DFT results

r2SCAN+D3(BJ) gives ordered In0.5Ga0.5Se in P-6m2 a lattice parameter a of 3.883 Å and a lattice constant c of 33.02 Å.